r²SCAN predicts that ZnCAs$_2$ in R$\bar{3}$m, no. 166 has an average DOS within approximately ±0.2 eV of the Fermi level of 0.404 states/eV per atom and a mean carrier speed at the Fermi energy of 7.135 10⁵ m/s.
GGA-PBEsol predicts that NbIr in P4/mmm (-1.5% uniaxial strain along [100]) has an average DOS within approximately ±0.2 eV of the Fermi level of 0.828 states/eV per atom, a mean carrier speed at the Fermi energy of 6.195 10⁵ m/s, an E$_{strained}$ − E$_{unstrained}$ of 4.794 meV per atom and a uniaxial stress σ (positive in tension) of -6.031 GPa.
vdW-DF-cx gives VPdSi in P63/mmc an average DOS within approximately ±0.2 eV of the Fermi level of 1.017 states/eV per atom, a spin polarization around the Fermi energy of 23.26 % and a largest single-site spin moment (m$_{max}$) of 0.323 Bohr magnetons.
GGA-PBEsol gives Al$_4$Cu$_2$NiIr in Pmmm, no. 47 an average DOS within approximately ±0.2 eV of the Fermi level of 0.334 states/eV per atom, a shear modulus (VRH average) of 62.22 GPa, a Young's modulus (Voigt–Reuss–Hill average) of 165.8 GPa, a VRH Poisson's ratio of 0.332, a longitudinal wave speed c$_L$ in a polycrystal of 5.599 km/s and a v$_t$ (polycrystal) of 2.805 km/s.